rhombohedral Bi2Se3 (R-3m), sheet, 3 layers by HSE06@PBE -> ionization energy 5.84 eV
orthorhombic ordered W0.5Mo0.5Se2 (Pmma), sheet, N = 2 layers by PBE+D3(BJ) -> ionization energy 5.00 eV
Al2PAs (P3m1), (11-20) surface, 15.7 Å film by HSE06@PBE -> ionization energy 5.83 eV
monoclinic HfPt2S6 (C2/m), sheet, N = 2 layers by r2SCAN+rVV10 -> ionization energy 6.12 eV
monoclinic ordered W0.5Mo0.5S2 (C2/m), sheet, 1-layer slab by r2SCAN+rVV10 -> ionization energy 6.02 eV
BiSbTe3 (R3m), sheet, 1 layer by PBE+D3 -> ionization energy 5.17 eV
tetragonal YSc2InN4 (I4/mmm), (100) facet, 11.6 Å thick layer by HSEsol -> ionization energy 4.30 eV
zinc-blende SiGe (F-43m), (110) surface, 3.9 Å film, hydrogen-capped by optB88-vdW -> ionization energy 5.26 eV